gas-phase reaction CH3C(O)NCH2 → CH2NCO + CH3 | a collision-limit estimate on CCSD(T)//PBE0-D3(BJ) with Lindemann falloff (remark: not checked against measurements) | log10 of an upper bound on the rate constant in s⁻¹ at 300 °C, in 100 Pa of N2 -8.6